ordered Cs1.5K0.5Se3 (Cm, No. 8)
functional: LDA
energy of mixing from Cs2Se3 and K2Se3 in the Cmc21 structure: 14.87 meV/atom
hole mass (harmonic mean over directions): 1.916 m_e